Computed values

Ba2SrTi3O9 (Cmm2); DFT-PBEsol; maximum distance from O to its first-shell neighbors: 1.995 angstrom
lanthanum lutetium iron oxide LaLuFe2O6 (R32); DFT-PBEsol; formation energy from the elements: -2.4 eV per atom
manganese ruthenium platinum carbide Mn6RuPtC2 (P4/mmm); SevenNet-l3i5 (machine-learned potential); G_VRH: 49.54 GPa; Hill Young's modulus EH: 136.1 GPa; C11: 255.5 GPa; C12: 137.3 GPa; C13: 143.9 GPa; C33: 247.9 GPa
CaCdGeP2 (P63mc), -1% [11-20] uniaxial strain; SevenNet-l3i5 (machine-learned potential) (remark: without LO-TO splitting); top zone-centre optical mode: 268 1/cm
MgCd4Zn3O8 (Pm), +2.4% uniaxial strain along [001], other dimensions held; DFT (LDA); hole conductivity effective mass (directional harmonic mean): 0.241 m₀; strain energy: 4.337 meV/atom; uniaxial stress σ (positive in tension): 4.329 GPa
Ga5P4As (R3m); GFN1-xTB (tight binding) (remark: without LO-TO splitting); top zone-centre optical mode: 340 1/cm
cesium rubidium platinum chloride CsRbPtCl6 (F-43m); HSE06@PBE; computed Eg^dir: 3.340 eV
NbW2HfSe8 (Pmm2); MS2; density of states N(E) averaged over approximately EF ± 0.4 eV: 0.493 states/eV per atom
PbGeCSi (R3m); SevenNet-l3i5 (machine-learned potential); lowest zone-center optical phonon frequency (negative if imaginary): 27.42 1/cm
magnesium cadmium oxide Mg3Cd2O5 (Immm); PBE+D3 (remark: doubtful: it includes the strain energy of another functional's geometry); formation energy from the elements: -2.0 eV per atom
SnO, sheet; HSE06@PBE; conduction band minimum below the vacuum level: 2.7 eV
strontium aluminum niobium oxide SrAl2NbO6 (R32); DFT (LDA); density of states N(E) averaged over approximately EF ± 0.2 eV: 0.487 states/eV per atom